Computed values

## SrMgC4 in P42/nnm
r2SCAN results
volume: 21.2 Å³/atom

## Sc9Ti11Si12 in P-62m
r2SCAN results
formation energy from the elements: -0.79 eV per atom

## ordered Hg0.25Cd0.5Zn0.25O in I-4
r2SCAN results
K_0: 114 GPa

## Sc2CuSi2(310) slab in P4/mbm
r2SCAN results
electron work function: 3.81 eV

## TlAlO2 in R-3m
r2SCAN results
formation energy from the elements: -2.10 eV per atom

## AuAl(510) slab in C2/m
r2SCAN results
surface energy per unit area: 1.00 J/m²

## Nb4W2AuHg in Pmma
r2SCAN results
modulus of elasticity in shear: 54 GPa
Young's modulus: 149 GPa

## Ga8Te3S5 in R3m, (11-20) surface
r²SCAN+rVV10 results
surface energy per unit area: 0.75 J/m²

## Nd2ScSi2 in P4/mbm
r2SCAN results
formation energy from the elements: -0.78 eV per atom

## TcAl in Pm-3m, non-spin-polarized
r2SCAN results
formation energy from the elements: -0.28 eV per atom

## RbSiF5 in R3m
r²SCAN+rVV10 results
volume: 17.7 Å³/atom

## ScSbO4 in P21/c
r²SCAN+rVV10, averaged at 300 K results
⟨m_h*⟩: 1.92 m_e